1. Yb6RuO12 (space group R-3): r2SCAN Ru–O nearest-neighbor distance 1.97 Å, Yb–O nearest-neighbor distance 2.14 Å